Calculated properties

Calculations on an isolated sheet of Mo₂HfSe₅Te with r2SCAN yield a near-Fermi-level density of states (DOS, window half-width ≈ 0.2 eV) of 0.202 states/eV per atom.